Calculated properties

Calculations on aqueous [GeF4(H2O)2] (octahedral, singlet) with B3LYP-D4/C-PCM with 12 explicit outer waters yield a Ge–F bond length (avg.) of 1.813 Å, an average Ge–OH₂ bond length of 1.937 Å, a number of hydrogen bonds accepted from the solute by outer-shell water molecules of 4 and a hydrogen-bond number NHB (donor: outer waters, acceptor: solute) of 3.